Calculated properties

formula; symmetry; case; theory; remark; result
HfTiS2Se2; P2/m, No. 10; isolated sheet, N = 2 layers; GGA-PBE; doubtful; density of states N(E) averaged over approximately EF ± 0.2 eV 0.109 states/eV per atom
K3P(0001) slab; P6_3/mmc, No. 194; thickness t = 20.3 Å; r²SCAN; -; EA 1.55 eV
Ni3RuSi8; Pm-3m, No. 221; -; GGA-PBE; -; "mass per unit volume 5.026 g/cm^3; average nearest-neighbor distance ⟨dNN⟩ 2.370 Å; lattice constant a 5.494 Å; average distance from Ni to its 8 nearest neighbors 2.365 Å; average distance from Ru to its 8 nearest neighbors 2.421 Å"
NbS2; P6_3/mmc, No. 194; isolated sheet, N = 5 layers; PBE+D3(BJ); -; work function Φ 6.14 eV
β-Si3N4; -; neutral vacant nitrogen site (site 1 of 2), 28-atom supercell, N-rich conditions; GGA-PBEsol; -; defect formation enthalpy ΔHf 5.55 eV
ordered PdGe0.5Si0.5(100) slab; Pmn2_1, No. 31; thickness t = 7.0 Å; GGA-PBE; -; density of states N(E) averaged over approximately EF ± 0.2 eV 0.392 states/eV per atom
W2MoSi6; C222; (001) surface, 13.2 Å film; HSE03; -; calculated band gap 0.00 eV
PbSnSSe; R3m, No. 160; neutral selenium antisite on the tin site, 28-atom simulation cell, with respect to the elemental phases; GGA-PBE; -; defect formation enthalpy ΔHf 1.81 eV